Computed values

[r2SCAN shifted to the HSE06 gap] BaSrLa4O8 (space group No. 26): onset of direct absorption at 1 per μm = 5.07 eV, computed onset above band gap = 0.47 eV, onset of direct absorption at 10 per μm = 5.64 eV, direct absorption at 589 nm = 0.00 per μm, efficiency of an ideal solar cell 0.5 μm thick by direct absorption = 0.0 %